Calculated properties

Q: What does mBJ give for NaLiCa2In2F12 (space group P3)?
A: The effective mass of electrons is 0.84 m_e.

Q: What does MACE-MPA-0 (machine-learned potential) give for a Ce-for-Ca substitution in cubic calcium metasilicate perovskite (1 in 8)?
A: The energy of substitution is 1.01 eV.

Task: estimate the DFT-HSE06 result for a Mo-for-Ta substitution in θ-tantalum nitride (1 in 18).
Answer: energy of substitution 1.86 eV

Task: estimate the DFT-PBEsol result for a neutral Al interstitial in Zn3Al2O6 (space group #160) (44-atom cell, from the pure elements) (remark: doubtful).
Answer: E_form 3.93 eV

Task: estimate the DFT-r2SCAN result for Pt substituting for Ni in Sc3NiZn2 (space group C2/m) (1 in 4).
Answer: mean density of states in a window of roughly ±0.4 eV centred on EF 0.655 states/eV per atom

Q: What does DFT-PBEsol give for Nb3VAu2 (space group #38)?
A: The calculated electronic band gap is 0.00 eV.

Task: estimate the DFT-PBEsol result for Ba2CaRuO6 (space group #225) (remark: not the ground state).
Answer: bulk elastic modulus 122 GPa

Task: estimate the PET-OMat-S (machine-learned potential) result for a neutral Ni vacancy (site 4 of 5) in Mn3FeNi12 (space group Cmmm) (32-atom cell, from the pure elements).
Answer: E_form 1.82 eV